First-principles data

We ran vdW-DF3-opt2 on Al3NPAs (Imm2) ((001) in-plane biaxial strain of -2%) and found that its E_strained − E_unstrained is 6.653 meV/atom and its avg. in-plane stress (+ = tension) is -3.098 GPa.